DFT results

Ca2BiNbO6 in C2/m, -3% uniaxial strain along [010] / DFT (PBEsol) / volume: 14 Å³ per atom
Bi2GaSbTe6 in Pm / r2SCAN+SOC / density of states within about 0.2 eV of the Fermi level: 0.071 states/eV per atom
NdNiAl2 in Cmcm / SevenNet-l3i5 (machine-learned potential) / volume: 19 Å³ per atom
Zr6B3N2 in C2/m / r2SCAN meta-GGA / density of states within about 0.4 eV of the Fermi level: 0.383 states/eV per atom
Ge<sub>2</sub>I<sub>6</sub>Sr in C2/m, ε<sub>biax</sub> = -2% in the (001) plane / rev-vdW-DF2 / energy relative to the unstrained cell: 2.502 meV/atom / mean in-plane stress, positive in tension: -0.493 GPa
BaNiS2O8 in R-3 / HSE06 hybrid DFT / calculated band gap: 5.9 eV
NbW2Ge2Si4 in Fmm2 / MS-PBEl / calculated band gap: 0.0 eV
Hg<sub>3</sub>S<sub>2</sub>Se in P6<sub>3</sub>mc, at 2 gigapascals / B3PW91 / calculated band gap: 0.3 eV
FeO<sub>4</sub>Sb in I4<sub>1</sub>md, ε<sub>biax</sub> = -1.2% in the (001) plane / r2SCAN meta-GGA / volume: 11 Å³ per atom
AlFeRu<sub>2</sub> in Fm-3m, tetrahedral spin order / HSE06 hybrid DFT / calculated band gap: 0.0 eV
PtS<sub>6</sub>Te<sub>2</sub> in C2/m, uniaxial strain ∥ [010]: +0.75% / optPBE-vdW / energy relative to the unstrained cell: 0.380 meV/atom / uniaxial stress, positive in tension: 0.684 GPa
PbGa2 in I4/mmm / DFT-LDA / calculated band gap: 0.0 eV
BaO<sub>6</sub>SrTi<sub>2</sub> in P4/mmm, ε<sub>biax</sub> = -0.8% in the (001) plane / HSE06 hybrid DFT / calculated band gap: 3.2 eV [experiment: Ba0.5Sr0.5TiO3 (alloy, Pm-3m): optical gap = 3.2 eV (film, spin-coated at 8000 rpm on Si, annealed at 850 C, Tauc plot from reflectance)]
BiTh in R-3m, uniaxial strain ∥ [0001]: -2% / DFT (PBEsol) / lattice constant a: 3.665 Å / lattice constant c: 15.44 Å / density: 12.23 g/cm³ / mean distance to the nearest neighbour: 3.331 Å / shortest distance from Bi to its first shell of neighbours: 3.331 Å / longest distance from Bi to its first shell of neighbours: 3.665 Å
Ge<sub>4</sub>Ni<sub>3</sub>PtRh<sub>4</sub> in P-43m, at 3 gigapascals / OFR2 / density of states within about 0.4 eV of the Fermi level: 0.453 states/eV per atom
NO<sub>2</sub>Tl in P3<sub>1</sub>21, ε<sub>biax</sub> = +1.2% in the (0001) plane / DFT (PBEsol) / calculated smallest direct gap: 1.451 eV